HSE12s gives the (010) face of mercury zinc sulfide HgZnS₂ in Pna2₁, #33 (11.9 Å film) an E_vac − E_CBM of 4.16 eV.

PBEsol predicts that Cd₂HgSSe₂ (110) in Cmc2₁, #36 (12.8 Å film) has an E_vac − E_CBM of 4.64 eV.

N12 predicts that diamond cubic silicon (311) in Fd3̄m, #227 (16.4 Å film, hydrogen-capped) has an E_vac − E_CBM of 3.55 eV.

PBEsol predicts that the (100) face of indium gallium aluminum phosphide InGaAl₃P₅ in Imm2, #44 (5.9 Å film) has an E_vac − E_CBM of 5.14 eV.

HSE06 gives the (100) surface of AgZnPS4 in I-4 (5.7 Å film) an E_vac − E_CBM of 3.18 eV.

rVV10 predicts that a 2D form of Ti₂TeSe₆ in C2/m, #12 (3 layers) has an E_vac − E_CBM of 5.38 eV.

SCAN+rVV10 gives a sheet of Ga2TeS in P63mc (1 layer) (remark: doubtful) an E_vac − E_CBM of 3.73 eV.

PBEsol gives the (10-10) surface of NaYTl2Cl6 in R-3 (8.7 Å film) an E_vac − E_CBM of 2.79 eV.

HSE06 predicts that In₅Cl₃I₂ (010) in C2/m, #12 (4.8 Å film) has an E_vac − E_CBM of 2.31 eV.

r2SCAN predicts that Pb₄Se₃Te (100) in Imm2, #44 (9.3 Å film) has an E_vac − E_CBM of 3.66 eV.

N12-SX gives Li₂RaGeSe₄ (100) in I4̄2m, #121 (3.5 Å film) an E_vac − E_CBM of 3.27 eV.

LDA predicts that a sheet of YTeBr in Pmmn (1 layer) has an E_vac − E_CBM of 4.33 eV.

HSE06 gives the (100) face of calcium platinum hydride CaPtH₄ in Immm, #71 (9.6 Å film) an E_vac − E_CBM of 3.34 eV.

SG4 gives FrLiZnPo₂ (100) in I4̄m2, #119 (6.8 Å film) an E_vac − E_CBM of 3.00 eV.

r2SCAN predicts that the (010) face of mercury zinc telluride HgZnTe₂ in Pna2₁, #33 (8.9 Å film) has an E_vac − E_CBM of 3.74 eV.

OFR2 predicts that a 2D form of indium monosulfide (InS) in R3̄m, #166 (3 layers) has an E_vac − E_CBM of 4.60 eV.

PBEsol gives the (112̄0) face of magnesium lead selenide MgPbSe₂ in R3m, #160 (10.0 Å film) an E_vac − E_CBM of 3.36 eV.

LDA gives Sr₃SSe₂ (112̄0) in P3̄m1, #164 (6.5 Å film) an E_vac − E_CBM of 2.43 eV.

LDA predicts that a 2D form of CoSeBr in C2/m, #12 (2 layers) has an E_vac − E_CBM of 4.79 eV.

HSE06 gives Ga₄AlP₃As₂ (112̄0) in R3m, #160 (7.8 Å film) an E_vac − E_CBM of 3.92 eV.

r2SCAN+SOC gives the (110) face of barium magnesium hydride BaMgH₄ in Cmcm, #63 (3.9 Å film) an E_vac − E_CBM of 1.36 eV.

rev-vdW-DF2 predicts that a 2D form of hafnium zirconium sulfide Hf₄ZrS₁₀ in C2/m, #12 (2 layers) has an E_vac − E_CBM of 5.42 eV.

PBEsol gives the (010) face of magnesium cadmium zinc sulfide MgCd₂Zn₂S₅ in Cm, #8 (7.9 Å film) an E_vac − E_CBM of 3.90 eV.

HSE06 predicts that the (100) face of iridium bismuth sulfide IrBiS in Pca2₁, #29 (9.2 Å film) has an E_vac − E_CBM of 4.38 eV.

HSE06 predicts that the (010) surface of YCuO3 in Pbcm (12.1 Å film) has an E_vac − E_CBM of 4.40 eV.

r2SCAN predicts that a 2D form of NaCN₄H₃O in Pmma, #51 (2 layers) has an E_vac − E_CBM of 1.78 eV.

LDA gives the (010) face of rubidium potassium chloride RbK₂Cl₃ in Immm, #71 (6.4 Å film) an E_vac − E_CBM of 1.61 eV.

LDA predicts that the (100) face of cesium tetrafluoroantimonate(III) (CsSbF₄) in C2, #5 (15.1 Å film) has an E_vac − E_CBM of 2.81 eV.

r2SCAN+rVV10 predicts that Sr₂ScSbO₆ (010) in P2₁/c, #14 (8.5 Å film) has an E_vac − E_CBM of 3.64 eV.

HISS gives the (112̄0) face of cesium lithium iridium bromide Cs₂LiIrBr₆ in P3̄m1, #164 (14.9 Å film) an E_vac − E_CBM of 2.97 eV.

HISS predicts that the (010) surface of Cd5S3SeTe in Imm2 (4.3 Å film) has an E_vac − E_CBM of 3.33 eV.

r2SCAN predicts that In₂Ga₃P₄As (100) in Imm2, #44 (4.0 Å film) has an E_vac − E_CBM of 3.79 eV.